DFT-PBEsol gives SrZnGa2O5 in C2 a V/N of 12.7 Å³ per atom.